Simulation summary

Within r2SCAN, Sc2PdZn (P4/mmm, No. 123) is found to have an average volume of scandium atoms by Bader partitioning of 11.6 Å³, an average volume of palladium atoms by Bader partitioning of 25.9 Å³ and an average volume of zinc atoms by Bader partitioning of 23.6 Å³.
Pd8Cu2Ge (C2/m, No. 12) was studied in r2SCAN, where its size of the Ge NMR quadrupolar coupling CQ equals 21.4 MHz and its highest Ge NQR frequency equals 3.48 MHz.
Al4VO7 (Cmcm, No. 63) was studied in r2SCAN+U, where its principal EFG component Vzz at the V site equals 5.21 ×10²¹ V/m², its (Vxx − Vyy)/Vzz at the V site equals 0.40, its size of the V NMR quadrupolar coupling CQ equals 6.56 MHz and its highest V NQR frequency equals 1.38 MHz.
Ir3Ge7-type molybdenum antimonide was studied in r2SCAN, where its mean atomic volume equals 22 Å3/atom.